First-principles data

Compound & Case & Method & Remark & Ruthenium 3d5/2 core-electron binding energy shift (ΔCEBE) from the same level in the substrate [eV] & Ru 3d5/2 BE shift from the substrate line (initial-state part only) [eV] & Final-state relaxation term in BE(Ru 3d5/2) − BE(substrate Ru 3d5/2) [eV] \\
\hline
bare RuAl(110) & Ru atom (in C10H9Ru; bonded to 8 C, and to 2 Al and 2 Ru of the surface) of reacted RuCp2 (split into C10H9Ru (on Al and Ru) and H (on Ru)), coverage 1.00 per nm² & r2SCAN ΔSCF on r2SCAN+rVV10 geometries & its lab check passed, but had no case like this; other products may be lower; less sure for a transition metal in a compound & 1.39 & 1.21 & 0.18 \\